Relaxed structures from a DFT study of the reaction Mo((CH3)3CN)2(N(CH3)2)2* → Mo(CH3C(CH2)(CH3)N)((CH3)3CN)(N(CH3)2)2* + H* on Mo(321) precovered with 7.8 O per nm²

They can include metastable forms and reference structures, such as a clean host or a free molecule. Learned potentials proposed many of the starting structures, and made any amorphous part.

A slab (Mo99O13), relaxed in rev-vdW-DF2 with the first 45 atoms held:
112
Lattice="13.6343 0 0 -5.9991 12.2436 0 0 0 27.5" pbc="T T F"
Mo 0 0 6
Mo 2.363 1.36 6
Mo 4.727 2.721 6
Mo 7.09 4.081 6
Mo 9.453 5.442 6
Mo -1.818 6.802 6
Mo 0.545 8.162 6
Mo 2.909 9.523 6
Mo 5.272 10.883 6
Mo 9.271 0.291 6.841
Mo 11.635 1.652 6.841
Mo 0.364 3.012 6.841
Mo 2.727 4.373 6.841
Mo 5.09 5.733 6.841
Mo 7.453 7.093 6.841
Mo -3.818 8.454 6.841
Mo -1.454 9.814 6.841
Mo 0.909 11.175 6.841
Mo 4.908 0.583 7.683
Mo 7.272 1.943 7.683
Mo 9.635 3.304 7.683
Mo -1.636 4.664 7.683
Mo 0.727 6.025 7.683
Mo 3.09 7.385 7.683
Mo 5.454 8.745 7.683
Mo 7.817 10.106 7.683
Mo -3.454 11.466 7.683
Mo 0.545 0.875 8.525
Mo 2.909 2.235 8.525
Mo 5.272 3.595 8.525
Mo 7.635 4.956 8.525
Mo 9.998 6.316 8.525
Mo -1.272 7.677 8.525
Mo 1.091 9.037 8.525
Mo 3.454 10.397 8.525
Mo 5.817 11.758 8.525
Mo 9.817 1.166 9.366
Mo 12.18 2.526 9.366
Mo 0.909 3.887 9.366
Mo 3.272 5.247 9.366
Mo 5.636 6.608 9.366
Mo 7.999 7.968 9.366
Mo -3.272 9.328 9.366
Mo -0.909 10.689 9.366
Mo 1.454 12.049 9.366
Mo 3.112 0.122 10.194
Mo 5.456 1.476 10.23
Mo 7.818 2.835 10.199
Mo 10.168 4.188 10.236
Mo -1.076 5.535 10.218
Mo 1.265 6.913 10.209
Mo 3.636 8.258 10.207
Mo 6.008 9.625 10.197
Mo -5.26 10.993 10.207
Mo 1.109 1.769 11.031
Mo -0.697 8.563 11.032
Mo 12.369 0.398 11.099
Mo 3.464 3.136 11.061
Mo 5.807 4.512 11.073
Mo 8.183 5.858 11.078
Mo -3.067 7.205 11.061
Mo 1.666 9.926 11.09
Mo 4.014 11.282 11.082
Mo 7.996 0.665 11.908
Mo 10.329 2.032 11.898
Mo -0.931 3.373 11.944
Mo 1.456 4.745 11.893
Mo 3.786 6.166 11.91
Mo 8.55 8.862 11.927
Mo -2.704 10.221 11.888
Mo -0.352 11.592 11.901
Mo 6.174 7.512 11.961
Mo 6.065 2.424 12.692
Mo 10.801 5.074 12.717
Mo -4.626 11.916 12.668
Mo 3.581 1.04 12.79
Mo 8.334 3.731 12.779
Mo -0.532 6.393 12.802
Mo 1.788 7.767 12.802
Mo 4.246 9.164 12.756
Mo 6.598 10.501 12.751
Mo 12.897 1.177 13.54
Mo 1.553 2.609 13.516
Mo -2.512 8.073 13.474
Mo -0.311 9.404 13.503
Mo 4.022 3.933 13.622
Mo 6.251 5.492 13.58
Mo 8.714 6.706 13.612
Mo 2.016 10.647 13.603
Mo 4.351 12.086 13.673
Mo 6.041 0.213 14.233
Mo 1.873 5.489 14.24
Mo -2.184 11 14.214
O 7.76 11.502 14.223
Mo 8.368 1.338 14.272
O 4.805 2.08 14.303
O 9.533 4.588 14.256
O 2.892 8.809 14.264
O 5.256 10.201 14.263
Mo 10.605 2.745 14.376
Mo -4.671 9.708 14.355
Mo -0.596 4.138 14.467
Mo 4.016 6.935 14.494
Mo 6.445 8.33 14.656
O -3.853 7.951 14.927
O 11.472 0.988 14.953
O 4.835 5.168 15.024
O 7.283 6.534 15.018
O 1.227 3.828 15.166
O 11.73 3.804 15.686
O 7.625 9.286 15.728
O 5.013 7.858 15.842
